r2SCAN+U predicts that UNa2F6 in Fddd has a formation energy per atom of -3.5 eV atom⁻¹.

r²SCAN predicts that AgHS in No. 198 has a formation energy per atom of -0.1 eV atom⁻¹.